Simulation summary

HSE06 on r2SCAN geometries gives a Ga atom (bonded to 4 O; 2.76 Å from the defect) at interstitial H (charge -1; as H on metal; nearest metals Zn at 1.8 Å, Zn at 2.0 Å, Ga at 2.0 Å, Ga at 2.8 Å and Zn at 3.1 Å) in amorphous InGaZnO4 (cooled at 3 K/ps) (remark: such values missed their lab check; a learned potential made the glass; usually not the lowest form at this charge; the sign means little, as η is near 1) a quadrupole coupling C_Q of ⁷¹Ga of 25.1 MHz.